Simulation summary

Hf3Ti4CN6 (R3m), tin atom occupying a titanium lattice site (site 3 of 4), 25% Sn substitution
functional: TM
DOS near E_F (about ±0.4 eV): 0.291 states/eV per atom

B2 IrAl (Pm-3m)
functional: PBEsol
remark: doubtful
DOS near E_F (about ±0.4 eV): 0.368 states/eV per atom

Ba2Pd5B4 (C2/m), Ga substituting for B (9-fold site), 1 in 12
functional: HSE06
DOS near E_F (about ±0.4 eV): 0.234 states/eV per atom

Sn2GeSi9 (P3m1)
functional: r2SCAN
DOS near E_F (about ±0.4 eV): 0.083 states/eV per atom

Y4GaAsS2 (P2/m), neutral arsenic vacancy, cell size N_atoms = 32
functional: HISS
DOS near E_F (about ±0.4 eV): 0.243 states/eV per atom

Ni3PdCu8Si4 (Immm)
functional: PBEsol
DOS near E_F (about ±0.4 eV): 0.350 states/eV per atom
mixing enthalpy with respect to I4/mmm NiCu2Si and I4/mmm PdCu2Si: 4.996 meV per atom

potassium zirconium niobium oxide K3ZrNb2O9 (P-3m1), tantalum atom occupying a niobium lattice site, 1 out of 6
functional: BEEF-vdW
DOS near E_F (about ±0.4 eV): 0.410 states/eV per atom

RuCo2Cu intermetallic (P4/mmm), neutral ruthenium vacancy, cell size N_atoms = 32
functional: MS0
DOS near E_F (about ±0.4 eV): 0.673 states/eV per atom
spin polarization around the Fermi energy: -4.16 %
M_tot per cell: 40.56 μB
maximum spin magnetic moment on a single atom: 2.022 μB

magnesium titanium hydride Mg7TiH16 (Fm-3m), neutral antisite titanium on the magnesium sublattice (site 2 of 2), cell size N_atoms = 24
functional: LDA
DOS near E_F (about ±0.4 eV): 0.205 states/eV per atom
M_tot per cell: 1.184 μB
maximum spin magnetic moment on a single atom: 0.582 μB

ordered Ge1.75Si0.25C (P3m1), neutral carbon vacancy (site 4 of 4), cell size N_atoms = 36
functional: PBEsol
DOS near E_F (about ±0.4 eV): 0.230 states/eV per atom

barium tantalum oxide BaTa4O6 (P4/mmm)
functional: GAM
DOS near E_F (about ±0.4 eV): 0.206 states/eV per atom

tantalum vanadium germanide Ta3V7Ge6 (P-62m), neutral antisite tantalum on the vanadium sublattice (5-fold site), cell size N_atoms = 32
functional: rMS-RPBEl
DOS near E_F (about ±0.4 eV): 0.636 states/eV per atom

Pd5AuIn6 intermetallic (P2/m), neutral palladium vacancy (site 2 of 3), cell size N_atoms = 24
functional: r2SCAN
DOS near E_F (about ±0.4 eV): 0.321 states/eV per atom

ScFe4Ga intermetallic (F-43m)
functional: r2SCAN
DOS near E_F (about ±0.4 eV): 0.773 states/eV per atom
spin polarization around the Fermi energy: -35.64 %
maximum spin magnetic moment on a single atom: 2.552 μB

ZnGeH6 (R-3), lithium atom occupying a zinc lattice site, 1 out of 4
functional: SCAN
DOS near E_F (about ±0.4 eV): 0.107 states/eV per atom

CoPt3 intermetallic (Pm-3m), manganese atom occupying a cobalt lattice site, 1 out of 8
functional: HSE12s
DOS near E_F (about ±0.4 eV): 0.517 states/eV per atom
spin polarization around the Fermi energy: -5.26 %
M_tot per cell: 31.22 μB
maximum spin magnetic moment on a single atom: 4.469 μB

Ta3NbSe3S3 (Pm)
functional: LDA
DOS near E_F (about ±0.4 eV): 0.445 states/eV per atom

TiCu2 (Cmcm), (010) surface, 4.5 Å film
functional: PBEsol
DOS near E_F (about ±0.4 eV): 0.798 states/eV per atom

YAsO (Cm), fluorine atom occupying an oxygen lattice site, 1 out of 10
functional: HSE06
remark: doubtful
DOS near E_F (about ±0.4 eV): 0.110 states/eV per atom

Pt2NiAgCu8 intermetallic (P2/m), neutral antisite copper on the platinum sublattice, cell size N_atoms = 24
functional: PBEsol
DOS near E_F (about ±0.4 eV): 0.505 states/eV per atom

ordered Mg2.5Zn0.5Ga (P6_3/mmc), lithium atom occupying a zinc lattice site, 1 out of 6
functional: PBEsol
DOS near E_F (about ±0.4 eV): 0.290 states/eV per atom

PtAu intermetallic (P4/nmm), neutral antisite gold on the platinum sublattice, cell size N_atoms = 36
functional: HISS
DOS near E_F (about ±0.4 eV): 0.429 states/eV per atom

Zr5Si3N (P-31m)
functional: HSE06
DOS near E_F (about ±0.4 eV): 0.328 states/eV per atom

lanthanum aluminum tin silicide La2Al4Sn3Si (Amm2)
functional: mBEEF
DOS near E_F (about ±0.4 eV): 0.568 states/eV per atom